BaSn2Te3 (space group #164) by r2SCAN and r2SCAN+rVV10 => static relative permittivity 201
TlHPO3 (space group #14) by DFT-r2SCAN => static relative permittivity 14
CaCrB3O7 (space group #67) by r2SCAN+U and HSE06 => static relative permittivity 11
Sr2InGaS5 (space group Cmc21) by DFT-r2SCAN => static relative permittivity 15
Mg2Al2S5 (space group #164) by r2SCAN and r2SCAN+rVV10 => static relative permittivity 9
SrFeF5 (space group #14) by r2SCAN+U and HSE06 => static relative permittivity 10
Rb2PtTe2 (space group #71) by r2SCAN and r2SCAN+rVV10 => static relative permittivity 9
barium pyroarsenate (space group #2) by DFT-r2SCAN => static relative permittivity 9
La3AgSiSe7 (space group #173) by DFT-r2SCAN => static relative permittivity 16
CsK2CoO2 (space group #139) by r2SCAN and HSE06 => static relative permittivity 11
Rb3PbCl5 (space group #62) by r2SCAN and r2SCAN+rVV10 => static relative permittivity 8
Sr2P7Br (space group #198) by DFT-r2SCAN => static relative permittivity 24
Ca3SbP (space group #62) by r2SCAN and r2SCAN+rVV10 => static relative permittivity 19
BaGd2PtO5 (space group #127) by r2SCAN and HSE06 => static relative permittivity 25
MgCd4Te5 (space group #119) by r2SCAN and r2SCAN+rVV10 => static relative permittivity 10
Ga4SnO8 (space group #12) by DFT-r2SCAN => static relative permittivity 10
RbCuO2 (space group Cmcm) by DFT-r2SCAN => static relative permittivity 6
Nb(S2)(P2S6) (space group #64) by r2SCAN and r2SCAN+rVV10 => static relative permittivity 6
3C-SiC (space group F-43m) by DFT-r2SCAN => static relative permittivity 10 [expt.: static permittivity = 9.7 (3C, 298 K)]
Ag2HgGeTe2S2 (space group #5) by r2SCAN and r2SCAN+rVV10 => static relative permittivity 16
AlMo4S8 (space group F-43m) by r2SCAN and HSE06 => static relative permittivity 10
Cs6Cr2O7 (space group #14) by r2SCAN+U and HSE06 => static relative permittivity 11
silver orthoborate (space group #167) by DFT-r2SCAN => static relative permittivity 11
MgCdGe2P4 (space group #82) by DFT-r2SCAN => static relative permittivity 12
barium zincate (space group #63) by DFT-r2SCAN => static relative permittivity 17
CaZnTi2O6 (space group #15) by DFT-r2SCAN => static relative permittivity 13
PdAuF5 (space group #2) by r2SCAN and HSE06 => static relative permittivity 5
nickel niobate (space group #60) by PBEsol+U => static relative permittivity 24 [expt.: static permittivity = 21 (ceramic, at 6.5 GHz)]
C5H8LiNO4 (space group #1) by r2SCAN and r2SCAN+rVV10 => static relative permittivity 4
IrF3 (space group R-3c) by DFT-r2SCAN => static relative permittivity 6
Ba2AgBi (space group #225) by r2SCAN and r2SCAN+rVV10 => static relative permittivity 38
BaSn3S4 (space group #6) by r2SCAN and r2SCAN+rVV10 => static relative permittivity 24